crystal & case & method & remark & log10(r/s⁻¹) per free site from the gas at 1 Torr and 200 °C & log10(r/s⁻¹) per free site from the gas at 1 Torr and 300 °C & log10(r/s⁻¹) per free site from the gas at 1 Torr and 400 °C & log10 of the rate constant (s⁻¹) for reaction from the adsorbed state at 100 °C & log10 of the rate constant (s⁻¹) for reaction from the adsorbed state at 200 °C & log10 of the rate constant (s⁻¹) for reaction from the adsorbed state at 300 °C \\
\hline
α-cristobalite SiO$_2$(101) with a single-silanol density of 4.9 nm⁻² & reaction Mg-O-H* + GaMe3 → Mg-O-GaMe2* + CH4 (next cycle's ligand exchange; following O-H* + MgCp2 → O-Mg(C5H5)* + CpH and then O-Mg(C5H5)* + H2O → O-Mg(OH)* + CpH; the grafted Mg is bonded to two O and one OH of the surface), A$_{cell}$ = 1.63 nm² & transition-state theory on rev-vdW-DF2//r2SCAN+rVV10 & r2SCAN+rVV10 missed its lab check on barriers; a higher saddle may lie on the way; the starting surface has a lower form & -0.9 & -0.8 & -0.6 & -1.8 & 1.2 & 3.2 \\